DFT results

PBE run on ordered SrHf0.5Zr0.5O3 [P2_1/c, No. 14], (001) facet, 8.8 Å thick finished: electron affinity = 2.18 eV
r2SCAN run on CoNi3Al4 [Im-3m, No. 229], point defect Ni_{Al}^×, cell size N_atoms = 32 finished: density of states within about 0.4 eV of the Fermi level = 0.389 states/eV per atom, spin polarisation near the Fermi level = -4.09 %, largest spin moment on one atom = 1.292 μB